Calculated properties

[r2SCAN] monoclinic Pd4CuSn [C2/m]: principal EFG component V_zz at the Cu site = 3.00 ×10²¹ V/m², Cu quadrupolar asymmetry parameter η_Q = 0.86, absolute value of eQV_zz/h at the copper nucleus = 16.0 MHz, maximum copper nuclear quadrupole resonance (NQR) frequency = 8.90 MHz, principal EFG component V_zz at the Sn site = 4.18 ×10²¹ V/m², Sn quadrupolar asymmetry parameter η_Q = 0.33
[r2SCAN+rVV10] monoclinic Cs2LiNp2S6 [C2/m]: enthalpy of formation = -1.6 eV per atom